Q: What does r²SCAN give for Cu₈Al₂Si (511̄) (C2/m, No. 12)?
A: The work function is 4.85 eV.

Q: What does r²SCAN give for the (11-20) surface of RbAg2Au3 (P6/mmm)?
A: The work function is 3.81 eV.

Task: estimate the r²SCAN result for Ni₃CdZn₂Al₁₂ (001) (I4/mcm, No. 140) (spin-unpolarized).
Answer: work function 4.16 eV

Q: What does r²SCAN give for the (103) surface of MgTi2N3 (Immm)?
A: The work function is 2.89 eV.

Q: What does r2SCAN+rVV10 give for Cu₂ZnS₆ (102) (Pnnm, No. 58)?
A: The work function is 5.31 eV.

Task: estimate the r²SCAN result for ScMgAl₂ (211) (P4/mmm, No. 123).
Answer: work function 3.77 eV

Task: estimate the r²SCAN result for the (001) surface of TlBa3Cu8Te2Se6 (P4/mmm).
Answer: work function 2.72 eV

Task: estimate the PBEsol result for the (331) surface of Ru2NbGe (Fm-3m).
Answer: work function 4.50 eV

Q: What does r²SCAN give for LiY₂S₃ (101̄) (C2/m, No. 12)?
A: The work function is 2.54 eV.

Task: estimate the r²SCAN result for LiSn₄ (112̄0) (P6̄m2, No. 187).
Answer: work function 3.89 eV

Task: estimate the r²SCAN result for the (001) surface of TaNb2O6 (P42/mnm).
Answer: work function 3.17 eV

Q: What does PBEsol give for the (20-21) surface of LaPd2Cd3 (P6/mmm)?
A: The work function is 3.69 eV.

Q: What does PBEsol give for Y₂Au₆Cd (112) (I4/mmm, No. 139)?
A: The work function is 4.07 eV.

Task: estimate the r²SCAN result for Mg₂In (101̄0) (P6̄2m, No. 189).
Answer: work function 3.93 eV

Task: estimate the r²SCAN result for Sc₅GeTe₄ (310) (I4/m, No. 87).
Answer: work function 3.47 eV

Task: estimate the r²SCAN result for fluorite-type PtSn₂ (331).
Answer: work function 4.42 eV